Q: What does DFT-LDA give for the (110) surface of Heusler TiCo2Al in Fm-3m (6.1 Å film)?
A: The net spin moment is 0.0 μB/atom.

Q: What does r2SCAN meta-GGA give for a (0001) film of Ti6Bi2N (about 14 Å thick (on the ordered crystal's own axes), with Sb for the outermost Bi)?
A: The net spin moment is 0.3 μB/atom.

Q: What does HSE06 hybrid DFT give for Mn2SrSi2 in #69?
A: The net spin moment is 1.7 μB/atom.

Q: What does MS0 give for Nb2TiVS6O2 in C2/m?
A: The net spin moment is 0.2 μB/atom.

Task: estimate the DFT-LDA result for Mn2SeSO8 in Amm2.
Answer: net spin moment 0.8 μB/atom

Q: What does DFT (PBEsol) give for the (100) surface of VTi2O4 in #43 (11.8 Å thin film)?
A: The net spin moment is 0.2 μB/atom.

Task: estimate the TASK result for YFeCrSi2 in I-4m2.
Answer: net spin moment 0.8 μB/atom

Task: estimate the r2SCAN+rVV10 result for PdCo2Sc3 in #123.
Answer: net spin moment 0.2 μB/atom

Q: What does HSE03 give for the (010) surface of VZrS4 in #7 (18.1 Å thin film)?
A: The net spin moment is 0.2 μB/atom.

Task: estimate the DFT (PBEsol) result for Cu2HfSc3 in #99.
Answer: net spin moment 0.2 μB/atom

Q: What does r2SCAN meta-GGA give for Co2MnAs2 in #164?
A: The net spin moment is 1.0 μB/atom.

Task: estimate the HSE06 hybrid DFT result for the (110) surface of ScHfCoZn in P4mm (6.7 Å film).
Answer: net spin moment 0.0 μB/atom

Task: estimate the SOGGA result for a (001) film of VMo (about 12 Å thick ({100} on the underlying cubic axes), with Cr for the outermost Mo) (remark: doubtful).
Answer: net spin moment 0.4 μB/atom

Q: What does HSEsol give for a (110) film of Ti4AgZn (about 8 Å thick, with Li for the outermost Ag)?
A: The net spin moment is 0.5 μB/atom.

Q: What does SOGGA give for IrCo5V4Ti2 in #44?
A: The net spin moment is 0.8 μB/atom.

Q: What does HISS give for a freestanding sheet of VHfS2Se2 in #12 (2 ML)?
A: The net spin moment is 0.2 μB/atom.

Task: estimate the HSE06 hybrid DFT result for the (100) surface of Au2GdSi2 in #139 (4.2 Å thin film).
Answer: net spin moment 1.4 μB/atom

Task: estimate the PBEsol+SOC result for the (10-11) surface of EuCd2Sb2 in P-3m1 (10.7 Å film).
Answer: net spin moment 1.4 μB/atom

Q: What does r2SCAN+rVV10 give for FeMnYGe2 in #119?
A: The net spin moment is 1.2 μB/atom.

Task: estimate the r2SCAN meta-GGA result for ZnFe5 in #65.
Answer: net spin moment 2.1 μB/atom

Task: estimate the DFT (PBEsol) result for the (11-20) surface of CrMgRbF6 in #149 (10.5 Å thin film).
Answer: net spin moment 0.3 μB/atom

Task: estimate the rVV10 result for the (11-20) surface of Cu2UAs2 in #164 (4.0 Å thin film).
Answer: net spin moment 0.4 μB/atom

Task: estimate the r2SCAN meta-GGA result for FePt3Cu4 in P-1.
Answer: net spin moment 0.4 μB/atom

Q: What does r2SCAN meta-GGA give for a (100) film of Fe4Pt2Pd2Ni (about 11 Å thick (on the ordered crystal's own axes), with Mn for the outermost Pd)?
A: The net spin moment is 2.0 μB/atom.